vdW-DF-cx gives Ta₂Al₃Sn [Fmmm] a DOS within ~0.4 eV of EF of 0.419 states/eV per atom.

HSE06+D3(BJ) predicts that Ti₂SnPtSe₈ [P2/m] has a volume of 21.5 Å^3/atom.

PET-OMat-S+D3(BJ) (machine-learned potential) predicts that In₃Al₂P₂As₃ [R3m] (-1% biaxial strain parallel to (0001)) has a volume of 24.6 Å^3/atom.

DFT (r2SCAN) predicts that Ru3Mo3N4 [P4mm] has a net spin moment of 0.18 μB/atom.

PBEsol0+SOC gives fergusonite lutetium orthoniobate [C2/c] (+2% biaxial strain parallel to (001)) (remark: without LO-TO splitting) a highest Γ-point phonon frequency of 829 cm-1.

vdW-DF-C09 predicts that PdCu₄ [I4/m] (uniaxial [001] strain of +1.5%) has a DOS within ~0.2 eV of EF of 0.310 states/eV per atom, an energy difference ΔE with respect to the unstrained lattice of 0.608 meV per atom and a stress along the uniaxial loading direction (positive for tension) of 1.040 GPa.

BLYP gives FeAuF₆ [R3̄] (+1.6% biaxial strain parallel to (101̄0)) a net spin moment of 0.38 μB/atom.

DFT (r2SCAN) predicts that ZnLuGaSe₂STe [P1] has a hole effective mass (harmonic mean over directions) of 0.496 m_0, a Hill shear modulus of 13.25 GPa, a Young's modulus E in the Hill approximation of 34.91 GPa, a polycrystalline Poisson's ratio ν (Hill average) of 0.317 and a polycrystalline longitudinal sound velocity of 3.012 km/s.

DFT (PBEsol) predicts that NbMoW [Imma] (remark: doubtful) has a λep of 1.641 and an average distance an electron travels between collisions at 300 K of 1.292 nm.

SCAN+rVV10 predicts that Mg₄IrPtSi₂ [P6̄m2] (same cell size and shape as Mg₄IrPtAl₂) has a DOS within ~0.2 eV of EF of 0.150 states/eV per atom.

DFT (r2SCAN) predicts that CaSc₂Pt₃ [P4/mmm] has a DOS within ~0.2 eV of EF of 0.523 states/eV per atom, an orientationally averaged unscreened plasma frequency of 6.386 eV, an in-plane Drude plasma frequency of 6.552 eV, an ωp ∥ c of 6.040 eV, a (ρλ)_avg over directions of 9.706 10⁻¹⁶ Ω m² and a product of resistivity and electron mean free path in the ab plane of 9.452 10⁻¹⁶ Ω m².

DFT (PBEsol) gives InAl3Ga3P4Sb3 [Cm] a bulk modulus B0 of 65 GPa.

B1WC gives HgGaBr₄ [P1̄] a calculated band gap Eg of 3.41 eV.

DFT (r2SCAN) gives NbPtSi [Pnma] an E_f of -0.86 eV atom⁻¹.

DFT (r2SCAN) predicts that KZn₂BS₃Cl₂ [R32] (remark: without LO-TO splitting) has a highest Γ-point phonon frequency of 855 cm-1.

DFT (r2SCAN) gives MgCdZnS₃ [Cm] a highest Γ-point phonon frequency of the simulation cell of 351.5 cm-1.